With r2SCAN+D3(BJ), we obtain for WTaSe4 (P-3m1) a mass density of 8.822 g/cc, an average nearest-neighbour interatomic distance of 2.561 angstrom, a cell parameter a of 3.376 angstrom, a lattice parameter c of 25.96 angstrom and an average of the 6 shortest interatomic distances from the Ta site of 2.576 angstrom. Experimentally, W0.50Ta0.50Se2 (alloy, CdCl2 type, R-3m) has a density of 8.999 g/cm³ (powder, X-ray density). Calculations on Zr5AlSb3 (P63/mcm) with DFT (PBE) yield a mass density of 7.328 g/cc, an average nearest-neighbour interatomic distance of 2.877 angstrom, a cell parameter a of 8.705 angstrom, a lattice parameter c of 5.859 angstrom and an average of the 8 shortest interatomic distances from the Al site of 2.815 angstrom. Calculations on BiTiSr2O6 (P4/mmm) with DFT-LDA yield a mass density of 6.523 g/cc, an average nearest-neighbour interatomic distance of 2.140 angstrom, a cell parameter a of 5.740 angstrom, a lattice parameter c of 4.081 angstrom and an average of the 6 shortest interatomic distances from the Bi site of 2.113 angstrom. With DFT (PBEsol), we obtain for MgB2CGe (Pmn21) a mass density of 3.468 g/cc, an average nearest-neighbour interatomic distance of 1.939 angstrom, a cell parameter a of 2.807 angstrom, a lattice parameter b of 9.563 angstrom, a lattice parameter c of 4.658 angstrom and an average of the 9 shortest interatomic distances from the Mg site of 2.462 angstrom. With DFT (PBE), we obtain for Cd2Pt (Fm-3m) (remark: doubtful) a mass density of 10.33 g/cc. Calculations on YTe (P-6m2) with DFT (PBE) yield a mass density of 6.074 g/cc, an average nearest-neighbour interatomic distance of 3.119 angstrom, a cell parameter a of 4.108 angstrom, a lattice parameter c of 4.050 angstrom and an average of the 6 shortest interatomic distances from the Y site of 3.119 angstrom. With DFT (PBE), we obtain for In7Nb (Im-3m) a mass density of 7.698 g/cc, an average nearest-neighbour interatomic distance of 3.155 angstrom, a cell parameter a of 7.286 angstrom and an average of the 8 shortest interatomic distances from the In site of 3.155 angstrom. With DFT (PBEsol), we obtain for HgCdSe2 (R3m) a mass density of 6.830 g/cc, an average nearest-neighbour interatomic distance of 2.646 angstrom, a cell parameter a of 4.330 angstrom, a lattice parameter c of 21.15 angstrom and a shortest Hg nearest-neighbor distance of 2.656 angstrom.